First-principles data

r²SCAN + T-matrix and Boltzmann transport gives a Ta_Si center in 4H-SiC (4H structure, k site of the Si sublattice, defect charge +1, 1e20 defects per cm³, phonon-carrier scattering excluded, isotropic average) (remark: this method missed its lab check on dopants that give free carriers; the defect's scattering is probably a little low) a reduction of the lattice thermal conductivity at 300 K of 69 % and an added thermal resistivity at 300 K of 5.2 m K/kW.